Calculated properties

Within r²SCAN, LaPaV2O8 (space group I-4, tetragonal) is found to have an E_form of -3.23 eV per atom.